Computed values

Q: What does DFT-PBEsol give for layered hexagonal Al0.75Sc0.25N (layers constrained to be planar) doped with 12.5% Be on the cation sublattice and charge-compensated by 4.17% vacancies on the N sublattice (stress-free, one quasi-random Al30Sc12Be6N46 cell) (remark: not checked against measurements)?
A: The energy relative to the wurtzite phase is 67.4 meV per formula unit.

Task: estimate the r2SCAN+rVV10 result for rock-salt ZnO doped with 50 at.% Mg (cation basis) (stress-free, one quasi-random Zn24Mg24O48 cell) (remark: this method missed its lab check).
Answer: energy relative to the wurtzite phase -59.8 meV per formula unit

Task: estimate the DFT (LDA) result for Cd-doped layered hexagonal ZnO (16.7% of cation sites, layers held flat) (stress-free, one quasi-random Zn40Cd8O48 cell) (remark: not checked against measurements).
Answer: energy relative to the wurtzite phase 117.6 meV per formula unit

Task: estimate the DFT (LDA) result for zinc blende AlN with Zr on 12.5% of the cation sites and compensating vacancies on 4.17% of the cation sites (stress-free, one quasi-random Al40Zr6N48 cell) (remark: not checked against measurements).
Answer: energy relative to the wurtzite phase 84.0 meV per formula unit

Task: estimate the DFT-r2SCAN result for layered hexagonal (held flat) GaN with Zn on 4.17% of the cation sites and Si on 4.17% of the cation sites (stress-free, one quasi-random Ga44Zn2Si2N48 cell) (remark: not checked against measurements).
Answer: energy relative to the wurtzite phase 492.1 meV per formula unit

Q: What does HSE06 on r2SCAN+rVV10 geometries give for zinc-blende-type Al0.75Sc0.25N alloyed with Ca and Hf at cation fractions of 2.08% and 2.08%, respectively (stress-free, one quasi-random Al34Sc12HfCaN48 cell) (remark: not checked against measurements)?
A: The energy relative to the wurtzite phase is 119.5 meV per formula unit.

Task: estimate the DFT-r2SCAN result for layered hexagonal (held flat) AlN with In on 8.33% of the cation sites, with the dopants filling adjacent basal planes in turn (stress-free, Al44In4N48 cell) (remark: not checked against measurements).
Answer: energy relative to the wurtzite phase 282.8 meV per formula unit

Q: What does DFT-r2SCAN give for (Ca, Ge) co-doped layered hexagonal AlN with 8.33% Ca and 8.33% Ge on the cation sites, layers held flat (stress-free, one quasi-random Al40Ca4Ge4N48 cell) (remark: not checked against measurements)?
A: The energy relative to the wurtzite phase is 262.2 meV per formula unit.

Task: estimate the DFT (LDA) result for a zb-Al0.75Sc0.25N supercell with Ca substituted at 6.25% of the cation positions and 2.08% of the N positions emptied to compensate (stress-free, one quasi-random Al33Sc12Ca3N47 cell) (remark: not checked against measurements).
Answer: energy relative to the wurtzite phase 128.7 meV per formula unit

Q: What does DFT (LDA) give for La-doped layered hexagonal Al0.75Sc0.25N (16.7% of cation sites, layers held flat) (stress-free, one quasi-random Al28Sc12La8N48 cell) (remark: not checked against measurements)?
A: The energy relative to the wurtzite phase is 137.5 meV per formula unit.

Task: estimate the HSE06 on r2SCAN+rVV10 geometries result for layered hexagonal Al0.67Sc0.33N with Ge donors on 6.25% of the cation sublattice and compensating metal-site vacancies on 2.08% of it, flat layers imposed (stress-free, one quasi-random Al28Sc16Ge3N48 cell) (remark: not checked against measurements).
Answer: energy relative to the wurtzite phase 100.2 meV per formula unit

Task: estimate the r2SCAN+rVV10 result for O-doped layered hexagonal GaN, held flat, with O on 12.5% of anion sites and 4.17% of cation sites vacant for compensation (stress-free, Ga46N42O6 cell) (remark: not checked against measurements).
Answer: energy relative to the wurtzite phase 429.3 meV per formula unit